{"formula": "cubic HfO2", "xc": "GAM", "lowest q = 0 optical phonon frequency ν_opt (minus sign if imaginary) [cm^-1]": 182.1}
{"formula": "orthorhombic In2Ga2AlP5", "sg": "Imm2, No. 44", "xc": "PET-OMAD-S (machine-learned potential)", "V/N [Å3/atom]": 22.2}
{"formula": "hexagonal Hf2TiMnAl3", "sg": "P6mm, No. 183", "xc": "SCAN+rVV10", "remark": "doubtful", "V/N [Å3/atom]": 16.9}
{"formula": "trigonal Hf2TiS2Se4", "sg": "P3m1, No. 156", "case": "(0001)-plane biaxial strain: -1.5%", "xc": "rVV10", "remark": "without LO-TO splitting", "top zone-centre optical mode [cm^-1]": 320}
{"formula": "triclinic Mo3WO12", "sg": "P1, No. 1", "case": "+3% biaxial strain in (001), no Poisson relaxation", "xc": "r2SCAN", "strain energy Es [meV/atom]": 6.488, "mean in-plane stress σ∥ (positive = tensile) [GPa]": 2.495}
{"formula": "Ba2TiPbO6", "sg": "Amm2", "xc": "SevenNet-l3i5 (machine-learned potential)", "lowest q = 0 optical phonon frequency ν_opt (minus sign if imaginary) [cm^-1]": 72.26}
{"formula": "monoclinic B2Al2NP3", "sg": "C2, No. 5", "xc": "MS1", "formation energy from the elements [eV atom⁻¹]": -0.49}
{"formula": "cubic ScPdAs", "sg": "F-43m, No. 216", "case": "in the ScPdSb lattice", "xc": "r²SCANh", "calculated lowest direct bandgap [eV]": 0.451}
{"formula": "cubic RbGaH4", "sg": "F-43m, No. 216", "case": "(111)-plane biaxial strain: -0.5%", "xc": "r2SCAN", "V/N [Å3/atom]": 17.8}
{"formula": "monoclinic SrTiO3", "sg": "P21/m, No. 11", "case": "ε_[001] = -3%, uniaxial", "observed": "unstrained SrTiO3 (cubic perovskite, Pm-3m): smallest direct gap 3.75 eV (Γ-Γ)", "xc": "HSE06", "calculated lowest direct bandgap [eV]": 5.876}
{"formula": "NbPt", "sg": "Amm2", "xc": "MACE-MPA-0 (machine-learned potential)", "bulk modulus B0 [GPa]": 209}
{"formula": "monoclinic Ag2ZnSiS4", "sg": "Pc, No. 7", "xc": "HSE06", "shortest Ag–neighbor distance in the first coordination shell [Å]": 2.535, "longest Ag–X distance (X = first-shell neighbor) [Å]": 2.634}